Computed values

Crystal; Symmetry; System; Method; Remark; Result
AuMgSc₂; P4/mmm; silver dopant on a magnesium site, 25% Ag doping; SOGGA; -; mean density of states in a window of roughly ±0.4 eV centred on EF 0.789 states/eV per atom
Al₄Co₃Rh; P4/mmm; neutral antisite aluminum on the rhodium sublattice, periodic cell with 32 atoms; r2SCAN meta-GGA; doubtful: the run may have ended in a false, metastable or unconverged electronic or spin state; "mean density of states in a window of roughly ±0.4 eV centred on EF 0.312 states/eV per atom; spin polarisation of the electronic states near the Fermi level 11.84 %; net magnetic moment of the simulation cell (spin only) 2.48 μ_B; maximum atom-resolved spin moment 0.748 μ_B"